Computed values

The ligand transfer F* + SiHCl(CH3)2 → Cl* + SiHF(CH3)2, which hands Cl to a top Ga atom (originally bonded to 3 N and 3 F) on GaN(0001) with F at three quarters of a monolayer relative to the top Ga layer (1.40 nm² surface cell) was studied in r2SCAN+rVV10 (remark: the polar slab has an unscreened field), where its transition-state Bader charge of the reacting Ga atom equals 1.83 e, its transition-state Bader charge of the reacting F atom equals -0.78 e, its transition-state Bader charge of the reacting Si atom equals 2.88 e and its transition-state Bader charge of the reacting Cl atom equals -0.73 e.